Simulation summary

rev-vdW-DF2 gives HCO adsorbed on Ir(111) precovered with 1.9 (MeCp) per nm² (1.61 nm² cell) a shortest bond from adsorbate C to surface Ir of 1.94 Å, a shortest bond from adsorbate O to surface Ir of 2.21 Å, a C-H bond length within the adsorbate of 1.11 Å and a C-O bond length within the adsorbate of 1.27 Å.